Calculated properties

Sc2Se3 (P-31c, No. 163), neutral O interstitial (O_i), 40-atom host supercell, Se-rich regime by HSE06 (remark: doubtful: it includes the strain energy of another functional's geometry) -> formation energy -1.22 eV
Cl6In2NaSc (R3, No. 146), neutral Sc-on-In antisite (ScIn) (site 1 of 2), 30-atom cell, μi = μi(pure element) by HSE06 (remark: doubtful: it includes the strain energy of another functional's geometry) -> formation energy -0.42 eV
ordered GeSe0.4Te0.6 (Cm, No. 8), neutral vacancy on the Ge sublattice (VGe) (site 5 of 5), 30-atom cell, μi = μi(pure element) by HSE06 (remark: doubtful: it includes the strain energy of another functional's geometry) -> formation energy 0.59 eV
O7Si2SnZn (C2/c, No. 15), neutral Zn-on-Sn antisite (ZnSn), 44-atom cell, μi = μi(pure element) by r2SCAN -> formation energy 4.99 eV
ordered In0.2Al0.8P0.4As0.6 (I-4m2, No. 119), neutral Al-on-As antisite (AlAs) (next to 4 Al), 30-atom cell, μi = μi(pure element) by SCAN+rVV10 (remark: doubtful: it includes the strain energy of another functional's geometry) -> formation energy 4.12 eV
Rb2S4SnTh (P2/m, No. 10), neutral vacancy on the S sublattice (VS) (next to 1 Sn and 2 Th), 32-atom cell, μi = μi(pure element) by r2SCAN -> formation energy 4.44 eV
Sc5Ti3N8 (R-3m), neutral N vacancy (next to 3 Sc and 3 Ti), 32-atom cell, from the pure elements by r2SCAN+D3(BJ) -> formation energy 4.12 eV
Ca3MgPd8 (Cm, No. 8), neutral Mg-on-Pd antisite (MgPd) (site 3 of 4), 36-atom cell, μi = μi(pure element) by rev-vdW-DF2 (remark: doubtful: it includes the strain energy of another functional's geometry) -> formation energy -0.02 eV
Ca2Ir3Si (R-3m, No. 166), neutral H interstitial (H_i), 24-atom cell, μi = μi(pure element) by MACE-MPA-0 (machine-learned potential) -> formation energy -0.16 eV
AgBaMg (I4/mmm, No. 139), neutral Mg self-interstitial (Mg_i), 30-atom cell, μi = μi(pure element) by r2SCAN -> formation energy 1.10 eV
AlSr2Zn7 (P-4m2, No. 115), neutral Al self-interstitial (Al_i), 30-atom cell, μi = μi(pure element) by r2SCAN+rVV10 -> formation energy 1.07 eV
CdZnO2 (Cmmm), neutral O vacancy (next to 2 Cd and 2 Zn), 32-atom cell, from the pure elements by SevenNet-l3i5+D3(BJ) (machine-learned potential) -> formation energy 2.82 eV
As2NaPtRb (C2/c, No. 15), neutral Li interstitial (Li_i), 30-atom cell, μi = μi(pure element) by HSE06 (remark: doubtful: it includes the strain energy of another functional's geometry) -> formation energy 0.94 eV
Ge3Ti4W (C2/c, No. 15), neutral vacancy on the Ge sublattice (VGe) (next to 8 Ti and 2 W), 32-atom cell, μi = μi(pure element) by HSE06 (remark: doubtful: it includes the strain energy of another functional's geometry) -> formation energy 4.17 eV
CsCuSe (Cmcm, No. 63), neutral Cs self-interstitial (Cs_i), 36-atom cell, μi = μi(pure element) by LDA (remark: doubtful: it includes the strain energy of another functional's geometry) -> formation energy 0.52 eV
TiRh6Al5 (Cmmm), neutral Al vacancy (site 3 of 3), 36-atom cell, from the pure elements by PET-OMat-S (machine-learned potential) -> formation energy 1.93 eV